Simulation summary

We ran rev-vdW-DF2 on the molybdenum rhenium sulfide MoReS4 in #187 (under an applied pressure of 2 GPa) and found that its volume change is -4.024 %.
When In4Cl3Br in #123 (under an applied pressure of 3 GPa) is calculated with DFT-PBEsol, the volume change is -7.938 %.
When the potassium sodium tantalum sulfide KNaTa2S6 in #123 (under an applied pressure of 2 GPa) is calculated with DFT-PBEsol, the volume change is -2.105 %.
When GeSiO4 in #164 (under an applied pressure of 4 GPa) is calculated with DFT-PBE, the volume change is -2.960 %.
When the zirconium silver zinc carbide ZrAgZnC2 in #119 (under an applied pressure of 6 GPa) is calculated with DFT-PBE, the volume change is -5.600 %.
We ran DFT-PBEsol on the cesium hafnium titanium chloride Cs4HfTiCl12 in #166 (under an applied pressure of 2 GPa) and found that its volume change is -10.87 %.
When HgZnS2 in P3m1 (at 3 GPa) is calculated with DFT-PBEsol, the volume change is -4.097 %.
When hcp Rh in #194 (under an applied pressure of 4.5 GPa) is calculated with DFT-r2SCAN, the volume change is -1.532 %.
We ran DFT-PBE on the zirconium tungsten selenide ZrWSe5 in #107 (under an applied pressure of 3 GPa) and found that its volume change is -9.031 %.
We ran DFT-PBEsol on the zirconium titanium nitride ZrTi2N3 in #164 (under an applied pressure of 2.5 GPa) and found that its volume change is -0.862 %.
When the lutetium scandium aluminum oxide Lu2ScAlO6 in #87 (under an applied pressure of 8 GPa) is calculated with DFT-r2SCAN, the volume change is -3.773 %.
When Ge6Si5C in P3m1 (at 5 GPa) is calculated with DFT-PBEsol, the volume change is -5.109 %.